According to LDA, a lithium-for-titanium substitution in TiZrTe₄ (P2/m) (1 of 4 replaced) has a density of states within about 0.4 eV of the Fermi energy of 0.444 states/eV per atom. At the GGA-PBEsol level, a neutral vacant platinum site (site 5 of 5) in Zn₃AgPt₁₂ (P4/mmm) (32-site supercell) shows a density of states within about 0.4 eV of the Fermi energy of 0.774 states/eV per atom.